Calculated properties

Within r2SCAN+rVV10, RbAlTe$_2$ (I4/mcm, tetragonal) is found to have a formation energy from the elements of -0.96 eV/atom.

MgPdCuGe (F-43m) was studied in DFT-r2SCAN, where its formation energy from the elements equals -0.30 eV/atom.

K$_2$PdC$_2$ (P$\bar{3}$m1, trigonal) was studied in r2SCAN+rVV10, where its formation energy from the elements equals -0.03 eV/atom.

In$_2$SbTe (P4/mmm, tetragonal) was studied in DFT-r2SCAN, where its formation energy from the elements equals -0.25 eV/atom.

Within r2SCAN+rVV10, MnSbS2Cl (Pnma) is found to have a formation energy from the elements of -0.91 eV/atom.

CsNi$_3$AuS$_2$ (R$\bar{3}$m, rhombohedral) was studied in DFT-r2SCAN, where its formation energy from the elements equals -0.50 eV/atom.

Ba2NiTiO5 (P4/mmm) (no spin) was studied in r2SCAN+rVV10, where its formation energy from the elements equals -2.83 eV/atom.

Within DFT-PBE, SrSn$_2$Bi (P4/mmm, tetragonal) is found to have a formation energy from the elements of -0.40 eV/atom.

Zn3TeO6 (R3) was studied in r2SCAN+rVV10, where its formation energy from the elements equals -1.50 eV/atom.

BaLaAl$_2$O$_6$ (P4/mmm, tetragonal) was studied in DFT-r2SCAN, where its formation energy from the elements equals -3.19 eV/atom.

Within DFT-r2SCAN, Ca$_4$Ir$_7$As$_6$ (Im$\bar{3}$m, cubic) is found to have a formation energy from the elements of -0.74 eV/atom.

Sm$_2$O$_2$(CN$_2$) (P$\bar{3}$m1, trigonal) was studied in DFT-r2SCAN, where its formation energy from the elements equals -2.33 eV/atom.